At the GAM level, the (0001) surface of Au2Zn3 [P-3m1] (10.6 Å film) (remark: doubtful) shows an electronic DOS in a window of about ±0.2 eV centered on the Fermi energy of 0.317 states/eV per atom.
According to HSE06, Zr3O2 [No. 167] has an electronic DOS in a window of about ±0.2 eV centered on the Fermi energy of 0.133 states/eV per atom.
At the HSE06 level, La2NSeF (110) [No. 12] (11.4 Å film) shows an ionization potential of 5.1 eV.
According to PBEsol, Sn2GeSi [Pm] has an electronic DOS in a window of about ±0.4 eV centered on the Fermi energy of 0.096 states/eV per atom.
At the PET-OMat-S (machine-learned potential) level, neutral antisite yttrium on the bismuth sublattice in Y4BiAs2Se [No. 10] (32-atom cell, from the pure elements) shows a defect formation energy of 4.9 eV.
At the PBEsol level, a thin (100)-oriented layer of CaScSe2 (about 8 Å thick ({110} on the underlying cubic axes), with Sr for the outermost Ca) shows a vacuum work function of 2.7 eV.
According to r2SCAN, a neutral tantalum vacancy in Ta2W2MoRu5 [No. 10] (30-atom cell) has an average nearest-neighbor outward relaxation at the defect site of -0.012 Å and a largest host-atom relaxation distance of 0.130 Å.
At the PBEsol level, BaSr2Ca3 (110) [No. 123] (13.0 Å film) (remark: doubtful: the cells may differ in a second way, such as a distortion that only some of them made, so their differences needn't come from the stated change) shows a vacuum work function of 2.6 eV.
At the B3PW91 level, ordered Mg0.5Zn0.5GaAlO4 [No. 44] (remark: doubtful: it includes the strain energy of another functional's geometry) shows an energy relative to the composition-weighted average of MgGaAlO4 and ZnGaAlO4 in their Imma forms of -1.393 meV per atom.
At the PBEsol level, InGa4Al (110) [No. 12] (11.8 Å film) shows a vacuum work function of 4.3 eV.
According to r2SCAN, Li2CuTaTe4 [No. 111] (remark: doubtful) has an electron effective mass of 0.88 mₑ.
At the HSE06 level, AgCu2 (11-20) [No. 164] (6.7 Å film) shows a vacuum work function of 4.1 eV.
According to HSE06, neutral interstitial boron in EuRu2P2 [No. 139] (25-atom cell) has an electronic DOS in a window of about ±0.4 eV centered on the Fermi energy of 0.280 states/eV per atom, a spin polarization near EF of 16.69 %, a net spin magnetic moment per cell of 34.85 μB and a maximum local spin moment of 6.914 μB.
According to r2SCAN, SrSeO4 (001) [No. 63] (11.3 Å film) has a CBM depth below vacuum of 3.0 eV.
At the PBEsol level, a thin (110)-oriented layer of Zr3Fe2Cu (about 9 Å thick, with Au for the outermost Cu) shows an electronic DOS in a window of about ±0.2 eV centered on the Fermi energy of 0.832 states/eV per atom.
According to PBEsol, Nb2VMo5 [No. 139] has an electronic DOS in a window of about ±0.4 eV centered on the Fermi energy of 0.607 states/eV per atom, a shear modulus (VRH average) of 99.09 GPa, a Young's modulus (Voigt–Reuss–Hill average) of 261.8 GPa, a single-crystal elastic constant C11 of 433.5 GPa, a single-crystal elastic constant C12 of 149.6 GPa and a single-crystal elastic constant C13 of 149.2 GPa.
According to PET-OMAD-S (machine-learned potential), potassium on the lanthanum site in LaIr3Pt2 [No. 191] (1 in 6) has a substitution energy E_sub of 3.8 eV.
According to HSE06, aluminum on the palladium site (4-fold site) in hexagonal Pd2Ge [No. 189] (8.33% Al) has an electronic DOS in a window of about ±0.4 eV centered on the Fermi energy of 0.215 states/eV per atom.
At the PET-OMat-S (machine-learned potential) level, a neutral boron vacancy in BaPd4B [No. 62] (24-atom cell, from the pure elements) shows a defect formation energy of 1.3 eV.
At the LDA level, ordered Hf0.25Ti0.75Se2 [No. 164] shows a volume per atom of 21 Å^3/atom.
According to WC, NiGe4 [No. 125] (remark: doubtful: it includes the strain energy of another functional's geometry) has a heat of formation of 0.0 eV atom⁻¹.
At the r²SCAN+rVV10 level, cadmium on the tin site in Cu4ZnSn [No. 216] (1 in 4) shows an electronic DOS in a window of about ±0.4 eV centered on the Fermi energy of 0.337 states/eV per atom.
According to HSE06, MnSnSe4 [No. 2] has a total magnetic moment per atom of 0.5 Bohr magnetons per atom.
At the r2SCAN level, Ga6PAs5 [No. 8] shows a length of lattice vector a of 6.894 Å, a b-axis length of 11.94 Å, a c-axis lattice parameter of 6.893 Å, a density ρ of 5.114 g/cm3, a mean nearest-neighbour distance of 2.414 Å and a cell angle beta (conventional cell) of 109.5 degrees.